Ag2Zr(PO4)2 (P-3) was studied in r2SCAN, where its C11 equals 104 GPa, its C12 equals 32.3 GPa, its C13 equals 69.1 GPa, its C33 equals 136 GPa, its C44 equals 8.0 GPa and its C14 equals 3.0 GPa.

Within r2SCAN+U, tephroite (manganese(II) orthosilicate) is found to have a C11 of 164 GPa, a C12 of 92.4 GPa, a C13 of 86.4 GPa, a C22 of 211 GPa, a C23 of 96.2 GPa and a C33 of 254 GPa.

Within r2SCAN, Zr4GaN2S (P-6m2) is found to have a C11 of 264 GPa, a C12 of 116 GPa, a C13 of 113 GPa, a C33 of 280 GPa and a C44 of 120 GPa.

Within r2SCAN, CoNbGe (Pnma) is found to have a C11 of 312 GPa, a C12 of 128 GPa, a C13 of 113 GPa, a C22 of 280 GPa, a C23 of 148 GPa and a C33 of 338 GPa.

Within r2SCAN, RuNiMg2Ge2 (Ibam) is found to have a C11 of 196 GPa, a C12 of 73.3 GPa, a C13 of 46.6 GPa, a C22 of 162 GPa, a C23 of 79.9 GPa and a C33 of 156 GPa.

Within r2SCAN, BaCuTe2O7 (Ama2) is found to have a C11 of 253 GPa, a C12 of 58.4 GPa, a C13 of 63.7 GPa, a C22 of 96.4 GPa, a C23 of 30.8 GPa and a C33 of 259 GPa.

Within r2SCAN+rVV10, C12H10CoN4O6V2 (P-1) is found to have a C24 of -6.5 GPa, a C25 of 2.3 GPa, a C26 of 2.2 GPa, a C34 of -22.2 GPa, a C35 of 35.5 GPa and a C36 of -8.5 GPa.

Rh2RuGe4 (C2/m) was studied in r2SCAN, where its C46 equals -1.8 GPa.

Within r2SCAN, Tb2BaO4 (Pnma) is found to have a C11 of 185 GPa, a C12 of 73.4 GPa, a C13 of 77.2 GPa, a C22 of 262 GPa, a C23 of 89.4 GPa and a C33 of 204 GPa.

CuSnSbS4 (Imma) was studied in r2SCAN, where its C11 equals 106 GPa, its C12 equals 43.7 GPa, its C13 equals 54.4 GPa, its C22 equals 118 GPa, its C23 equals 61.5 GPa and its C33 equals 95.1 GPa.

Zr2Zn3In (Fmmm) was studied in r2SCAN, where its C11 equals 166 GPa, its C12 equals 68.4 GPa, its C13 equals 70.8 GPa, its C22 equals 213 GPa, its C23 equals 57.8 GPa and its C33 equals 206 GPa.

Within r2SCAN, Pd3ZnSb8 (R-3) is found to have a C15 of -2.9 GPa.